First-principles data

HSE06 predicts that monoclinic RbNaIn2Br4 [P2/m, #10] has a theoretical minimum direct band gap of 3.072 eV, a G_Hill of 6.61 GPa, a VRH Young's modulus of 17.40 GPa, a ν_VRH of 0.317, a longitudinal sound speed in the polycrystalline material of 2.568 km s⁻¹ and a transverse wave speed cT in a polycrystalline solid of 1.330 km s⁻¹.